First-principles data

r2SCAN run on GdPSe (No. 62) finished: volume = 21.9 A^3/atom
r2SCAN run on Y12Bi3RhSe8 (C2/m) finished: D_calc = 6.47 g/cm3, ΔE vs. competing phases = 16 meV atom⁻¹, cohesive energy (E_coh) = 5.11 eV atom⁻¹, total DOS at the Fermi energy = 0.32 per eV per atom